First-principles data

formula; case; method; remark; specific resistance [fΩ m²]; mean electron reflection probability [%]; Landauer conductance per area [×10¹⁵ S/m²]
CsCl-structured RhAl(110) on both sides of 8 N atoms per square nanometre; lower layer first, close-packed rows parallel; PBEsol + Landauer transport; "the same calculation in r2SCAN missed its lab check on sharp joins of pure metals; an idealized interface"; 3.21; 57.5; 0.1790
Σ13 (320)[001] symmetric tilt grain boundary in bcc Nb; -; r²SCAN + Landauer transport; this method missed its lab check; 0.500; 48.5; 0.9709